Simulation summary

Formula, Symmetry, Functional, Enthalpy of formation [eV per atom], measured
Ca₂AuSb, "Fm-3m, cubic", DFT (r2SCAN), -1.03, -
Na₃Cr₂H₉, "R3m, rhombohedral", DFT (r2SCAN), -0.15, -
K₂FeF₆, "I4/mmm, tetragonal", DFT (PBE), -2.44, -
Ba2GeP2, P21/c, r2SCAN+rVV10, -1.07, -
Li₂HgO₂, "R-3, rhombohedral", DFT (r2SCAN), -1.37, -
La₂Au₂Bi, "P4/mbm, tetragonal", DFT (PBE), -0.87, -
quaternary Heusler HfVCrAl, -, r2SCAN+rVV10, -0.30, -
Ag₂CO₃, "C2/c, monoclinic", optB86b-vdW, -0.79, Ag2CO3 (P21/m): formation enthalpy = -505.8 kJ/mol (298 K)
CaCo₄, "I4/mmm, tetragonal", DFT (PBE), 0.14, -
RhPd₂Be₃, "P4/mmm, tetragonal", DFT (r2SCAN), -0.66, -
CrSiO3, Pnma, r2SCAN+U, -2.55, -
RbHgRhCl₆, "Imma, orthorhombic", r2SCAN+rVV10, -1.13, -
IrSBr, "P-3, trigonal", r2SCAN+rVV10, -0.42, -
Ca₂H₂O, "P-3m1, trigonal", r2SCAN+rVV10, -1.67, -
RbCuCl₃, "P2₁/c, monoclinic", r2SCAN+rVV10, -1.43, -
Ni₂FeSbO₆, "R3, rhombohedral", r2SCAN+U, -1.51, -